First-principles data

MnNi7 (Fm-3m) by r²SCAN -> theoretical density 8.92 g cm⁻³, energy relative to competing phases 17 meV atom⁻¹, atomisation energy per atom 4.56 eV per atom, total DOS at the Fermi energy 0.92 per eV per atom
Cu2Sc2O5 (Pna21) by r2SCAN+U -> heat of formation -2.5 eV per atom